ωB97M-V/SMD//B3LYP-D4 with 12 explicit outer waters predicts that aqueous [V(H2O)6]³⁺ (octahedral, triplet) has a mean total intrinsic atomic orbital charge on the outer waters of 1.01 e.
ωB97M-V/SMD//B3LYP-D4 with 12 explicit outer waters gives C$_6$H$_7$NO$_6$²⁻(aq) (singlet, protonated at amine N; ligand, in any protonation state: nitrilotriacetate) a mean total intrinsic atomic orbital charge on the outer waters of -0.70 e.
ωB97M-V/SMD//B3LYP-D4 with 12 explicit outer waters predicts that NCS⁻(aq) (singlet; ligand, in any protonation state: thiocyanate) has a mean total intrinsic atomic orbital charge on the outer waters of -0.21 e.
ωB97M-V/SMD//B3LYP-D4 with 12 explicit outer waters gives aqueous [Se(OH)3]⁺ (trigonal pyramidal, singlet) a mean total intrinsic atomic orbital charge on the outer waters of 0.46 e.
ωB97M-V/SMD//B3LYP-D4 with 12 explicit outer waters gives the C$_{10}$H$_8$N$_2$ molecule in water (singlet; ligand, in any protonation state: 2,2′-bipyridine) a mean total intrinsic atomic orbital charge on the outer waters of -0.20 e.
ωB97M-V/SMD//B3LYP-D4 with 12 explicit outer waters predicts that aqueous C6H22N4⁴⁺ (singlet, protonated at amine N ×4; ligand, in any protonation state: triethylenetetramine) has a mean total intrinsic atomic orbital charge on the outer waters of 0.55 e.
ωB97M-V/SMD//B3LYP-D4 with 12 explicit outer waters gives aqueous [Pt(OH)2(H2O)4]²⁺ (octahedral, singlet) a mean total intrinsic atomic orbital charge on the outer waters of 0.73 e.
ωB97M-V/SMD//B3LYP-D4 with 12 explicit outer waters gives the C$_5$H$_{11}$NO$_2$S molecule in water (singlet, protonated at amine N; ligand, in any protonation state: L-methioninate) a mean total intrinsic atomic orbital charge on the outer waters of -0.15 e.
ωB97M-V/SMD//B3LYP-D4 with 12 explicit outer waters gives Ru(OH)$_4$(H$_2$O)$_2$⁻ (aq) (oct., spin mult. 2) a mean total intrinsic atomic orbital charge on the outer waters of -0.48 e.
ωB97M-V/SMD//B3LYP-D4 with 12 explicit outer waters predicts that [Ru(H$_2$O)$_6$]³⁺(aq) (oct., spin mult. 2) has a mean total intrinsic atomic orbital charge on the outer waters of 1.00 e.